Calculated properties

solid TiO2 in I41/amd, etch reaction TiO2(s) + 4 CH3OH(g) → Ti(OCH3)4(g) + 2 H2O(g) by ωB97M-V//r2SCAN+rVV10 (remark: only r2SCAN+rVV10 has a lab check's verdict) -> overall reaction energy per atom removed 0.98 eV
gas-phase HCl activation by Pt(PF3)3 through oxidative addition to yield PtHCl(PF3)3 by transition-state theory with Eckart tunneling on PBE0-D3(BJ)//ωB97X-D3(BJ) (remark: the same calculation in ωB97M-V missed its lab check on rates; may be far slower at low pressure) -> log10 of the rate constant in cm³ molecule⁻¹ s⁻¹ (100 °C, high-pressure limit) -19.7, log10 of the rate constant in cm³ molecule⁻¹ s⁻¹ (200 °C, high-pressure limit) -18.4, log10 of the rate constant in cm³ molecule⁻¹ s⁻¹ (300 °C, high-pressure limit) -17.5, log10 of the rate constant in cm³ molecule⁻¹ s⁻¹ (400 °C, high-pressure limit) -16.9
gas-phase dissociation MeSO3H⁻ (in loosely held pieces) → CH3SO2⁻ + OH, parent molecule: methanesulfonic acid by ωB97M-V//ωB97X-D3(BJ) (remark: not checked against measurements) -> dissociation energy at 0 K 1.40 eV
formation of Al(OH)2(NH2)(H2O) and Al(OH)3(H2O) from H2O and Al(OH)2(NHAl(OH)2(H2O))(H2O) in aqueous solution, solutes in molecular (undissociated) form, 1 M in pure water, implicit solvation only by r2SCAN-D4/SMD//B3LYP-D4 (remark: checked against only a few measurements) -> Gibbs energy of reaction at 25 °C -31.2 kJ/mol
reaction Rh(MeCp)* → Rh(cyclo[C(CH2)CHCHCHCH])* + H* on Rh(211) by rev-vdW-DF2 -> C-H distance in the transition state (breaking bond) 1.57 Å, magnitude of the transition state's imaginary frequency (rigid slab) 875 cm-1, net Bader charge on the adsorbate in the transition state -0.07 e, zero-point correction to the forward barrier -0.15 eV
monoclinic (P21/c) HfO2 with La on 6.25% of the cation sites and compensating vacancies on 1.56% of the O sites, clamped to the polar phase's (001) plane at +1% biaxial strain, in its own lowest orientation, one quasi-random Hf30La2O63 cell by r2SCAN meta-GGA (remark: not checked against measurements) -> mean static permittivity (at fixed strain) 19.3, static permittivity normal to the film (at fixed strain, with its long axis along the film's normal and its twofold axis in the film's plane) 16.4, mean optical permittivity 4.56, lowest principal static permittivity (at fixed strain) 16.0, middle principal static permittivity (at fixed strain) 20.7, highest principal static permittivity (at fixed strain) 21.1
a-HfO2 slab with 6.7 surface OH per nm², reaction O-H* + HfCp2Cl2 → O-Hf(C5H5)Cl2* + CpH (HfCp2Cl2 = dichlorobis(cyclopentadienyl)hafnium) at a full inhibitor layer of acetic acid (bound by AcOH + OH* → C2H3O2* + H2O; 6.7 per nm²), less one molecule per cell,, A = 1.19 nm² per cell by HSE06-D3(BJ)//r2SCAN+rVV10 (remark: not checked against measurements; a surface atom is drawn up, over an unknown barrier; from a constrained structure, not a true saddle; one patch of a glass that a learned potential made; the true top may be higher) -> transition-state energy (relative to the separated reactants) 0.81 eV, activation barrier (from the adsorbed state) 1.63 eV, shift of the transition-state energy by the inhibitor (inhibited less uninhibited surface, each at its best site) 1.64 eV
the gas-phase dissociation iPr-amd⁻ → (CH3)2CHNC(CH3)N + iPr⁻, parent molecule: the neutral radical of the N,N'-diisopropylacetamidinato ligand by ωB97M-V//ωB97X-D3(BJ) (remark: not checked against measurements) -> dissociation energy at 0 K 5.33 eV
a-Si3N4 with an areal density of 4.3 per nm² for NH2 and 4.3 per nm² for NH, reaction [C2H3O2]* + HfI4 → I* + [C2H3O2]HfI3 at a full inhibitor layer of acetic acid (bound by AcOH + NH2* → C2H3O2* + NH3; 4.3 per nm²), less one molecule per cell,, A = 1.16 nm² per cell by optB88-vdW//r2SCAN+rVV10 (remark: not checked against measurements; its edge-sharing tetrahedra may be unusually reactive; one patch of a glass that a learned potential made; the slab has a lower form) -> transition-state energy (relative to the separated reactants) 0.61 eV, activation barrier (from the adsorbed state) 2.38 eV, reaction energy (from the separated reactants to the adsorbed products) -0.90 eV, reaction energy (from the separated reactants to the separated products) 0.17 eV
RuO4 in P-43n by rev-vdW-DF2 (remark: not checked against measurements) -> harmonic free energy of formation at 200 °C (from solid Ru and O2 gas at 1 bar) -0.433 eV/atom, harmonic free energy of formation at 300 °C (from solid Ru and O2 gas at 1 bar) -0.372 eV/atom, harmonic free energy of formation at 400 °C (from solid Ru and O2 gas at 1 bar) -0.312 eV/atom
monoclinic Ga2O3, vacancy on the gallium sublattice (V_{Ga}), charge 0, spin 1/2, on the Ga site with 4 O at a mean 1.84 Å, about C1 symmetry, nucleus: O with 1 O at 1.31 Å and 1 Ga at 2.20 Å, with the most spin by HSE06 hybrid DFT (remark: this charge is never the stable one) -> net p spin on the atom (in its PAW sphere) 0.490 electrons
the reaction CH2NH2* → CH2* + NH2* on Si-terminated tetragonal WSi2(112) by harmonic transition-state theory on rev-vdW-DF2 (remark: this method missed its lab check on barriers) -> log10 of the forward rate constant in s⁻¹ (200 °C) 3.3, log10 of the forward rate constant in s⁻¹ (300 °C) 5.0, log10 of the forward rate constant in s⁻¹ (400 °C) 6.2
gas-phase conversion of NbF5 to Nb(SiH3)F4 via silylation by SiH4 with release of HF by ωB97X-D3(BJ) -> Nb-F distance (reacting bond in the first reactant) 1.87 Å, Nb-F Mayer bond order (reacting bond in the first reactant) 0.93, Hirshfeld charge on the Nb in the first reactant 1.16 e, H-Si distance (reacting bond in the second reactant) 1.48 Å, H-Si Mayer bond order (reacting bond in the second reactant) 0.96
the reaction Cu(hfac)2* + O* → Cu(CF3C(O)CC(CF3)O)(hfac)* + OH* on Cu(111), hfac: hexafluoroacetylacetonate by RPBE//rev-vdW-DF2 (remark: this method puts whole depositions too far uphill) -> reaction energy (each species adsorbed separately) 0.36 eV
gaseous BMe(OMe)2⁺, doublet, cation of: dimethoxy(methyl)borane by ωB97X-D3(BJ) -> lowest Hirshfeld spin population on one methoxo ligand 0.03, highest Hirshfeld spin population on one methoxo ligand 0.91
anti-CdI2-type Ta2C, at the r2SCAN equilibrium geometry by HSE06 + Boltzmann transport with a constant mean free path (remark: the same calculation in r2SCAN missed its lab check) -> apparent carrier density from the size of the mean Hall coefficient at 295 K 0.488 ×10²² cm⁻³, Hall mobility at 295 K per nm of mean free path 5.94 cm²/(V s)
Si2N2O on (001)-oriented Si, Si dangling bond (backed by three Si, a centre of the Pb family) near the interface, 0.8 Å into the Si from interface 1, total charge 0, reaction: Si-H + H2O → Si-OH + H2 by HSE06 + transition-state theory with a kT/h prefactor (remark: one path at one site in one model; the bonds that change differ from those named; not checked against measurements) -> log10 of the zero-point-corrected forward rate per second (at 125 °C) -12.8, log10 of the zero-point-corrected forward rate per second (at 400 °C) -2.1, log10 of the zero-point-corrected reverse rate per second (at 125 °C) -16.0, log10 of the zero-point-corrected reverse rate per second (at 400 °C) -3.9
TiAl3 in I4/mmm, N trapped at a vacancy of Ti, N next to 4 Al and 1 Ti, including the vacancy's formation, N taken from N2 gas, removed Ti referred to the pure element by r2SCAN+rVV10 on rescaled r2SCAN geometries (remark: not checked against measurements) -> solution energy (without zero-point energy) 1.60 eV, solution energy (with zero-point energy from r2SCAN) 1.61 eV
MoSi2 in I4/mmm, germanium interstitial migration by r2SCAN meta-GGA (remark: not checked against measurements; may not be converged with the cell's size; a lower, disordered structure isn't counted) -> solution energy at the highest saddle (against bulk Ge) 6.89 eV
amorphous InGaZnO4 of low density (4.75 g/cm³), O atom (bonded to 1 In and 2 Ga at 1.85 to 2.04 Å), defect-free, quenched sample 3 by LAK on r2SCAN geometries (remark: such values missed their lab check; a learned potential made the glass) -> quadrupole coupling C_Q of ¹⁷O 5.07 MHz
amorphous phase of In-Ga-Zn-O with 1:4:1 cation stoichiometry, Ga atom (bonded to 4 O; 2.83 Å from the defect) at interstitial H (charge +1; as a hydroxyl; nearest metals Ga at 2.5 Å, Ga at 2.5 Å, Ga at 2.7 Å, Ga at 2.7 Å and Ga at 2.8 Å) by r2SCAN meta-GGA (remark: not checked against measurements; a learned potential made the glass; without the cell's charged background, about 0.2 eV higher per unit of positive charge; with the core hole its sign may differ) -> initial-state Ga 1s binding-energy shift (relative to its element's mean in the defect-free film) 0.33 eV, initial-state Ga 1s binding-energy shift (relative to the same atom without the defect) 0.13 eV
Ag in Fm-3m, substitutional gallium (Ga_{Ag}) by r2SCAN meta-GGA (remark: the same calculation in PBEsol missed its lab check) -> relaxation volume -1.5 Å³, slope of the formation energy with tensile biaxial strain in the (111) plane 11 meV/%, slope of the formation energy with tensile strain under uniaxial stress along [100] 1 meV/%
clean Mo(110), band of the Ti-Cl stretch of Cl bonded to Mo and Ti (one mode per cell) at the reacting site after the step TiCl4 → TiCl3* + Cl*, in-plane cell area of 1.1 nm² by DFT (PBEsol) (remark: such values missed their lab check in r2SCAN+rVV10; the product may have lower forms) -> harmonic wavenumber 357 cm-1
gas-phase dissociative electron attachment e⁻ + GaMe(CF3) → GaMe + CF3⁻ by ωB97M-V//ωB97X-D3(BJ) (remark: not checked against measurements) -> thermochemical threshold energy at 0 K -0.39 eV
SrSn4 in Cmcm, structure optimized with r2SCAN, axes chosen so that b > c > a by DFT (PBEsol) -> ballistic conductance per area (across the (111) plane) 0.581 ×10¹⁵ S/m²
*COH → *OH + *C on β-Mo2N(001) (Mo/N-terminated) by r2SCAN+rVV10//rev-vdW-DF2 (remark: not checked against measurements) -> reaction energy (each species adsorbed separately) -1.50 eV
clean Al(111), surface Al atom (bonded to 9 Al, and to O of the adsorbate; 0.2 Å above the adsorbate-free surface's top heavy atom) beside intact adsorbed H2O, surface coverage 0.91 nm⁻² by r2SCAN+rVV10 -> shortest bond length Al-Al 2.82 Å, longest bond length Al-Al 2.98 Å, bond length Al-O (to the adsorbate) 2.09 Å
polar orthorhombic (Pca21) Hf0.5Zr0.5O2 with La on 6.25% of the cation sites and compensating vacancies on 1.56% of the O sites, (001) film at -1% biaxial strain, one quasi-random Hf15Zr15La2O63 cell by r2SCAN+rVV10 -> volume per cation site 33.71 Å³, mean polar displacement of the anions from their fluorite sites 0.286 Å, mean in-plane stress (positive if tensile) -4.4 GPa
LaMg2Pd in Cmcm, structure optimized with r2SCAN, axes chosen so that b > c > a by r2SCAN + SOC -> ballistic conductance per area (across the (001) plane) 0.310 ×10¹⁵ S/m², ballistic conductance per area (across the (100) plane) 0.439 ×10¹⁵ S/m², ballistic conductance per area (across the (010) plane) 0.207 ×10¹⁵ S/m², ballistic conductance per area (across the (110) plane) 0.415 ×10¹⁵ S/m², ballistic conductance per area (across the (101) plane) 0.419 ×10¹⁵ S/m², ballistic conductance per area (across the (011) plane) 0.286 ×10¹⁵ S/m²
Co(C2H4)Cl adsorbed on the Al/Co termination of CoAl(110) by rev-vdW-DF2 -> net Bader charge on the adsorbate -1.60 e, work function change on adsorption (one adsorbate per 0.91 nm²) -0.39 eV, highest harmonic wavenumber of the adsorbate 2991 cm-1
fluorite-type AuGa2, J ∥ [1-10] on (110), single crystal, Fuchs-Sondheimer-type diffuse surfaces with p = 0 by r2SCAN + a Boltzmann size-effect model (remark: not checked against measurements; its bulk resistivity comes from a calculation that missed its lab check) -> square-wire resistivity at 295 K (5 nm wide) 33.0 μΩ cm, square-wire resistivity at 295 K (10 nm wide) 21.2 μΩ cm, square-wire resistivity at 295 K (20 nm wide) 15.4 μΩ cm
Si(111), with one H on each top Si atom, then modified (H replaced by Br: 5.2 per nm²), recoil ejection of Br from the surface, kick along the outward normal to the Br atom, which has 1 Br-Si bond to the surface and is outermost, 1.15 nm² cell at 0 K by r2SCAN meta-GGA -> length of its Br-Si bond to the surface (before the kick) 2.24 Å, Bader charge of the kicked Br (before the kick) -0.65 e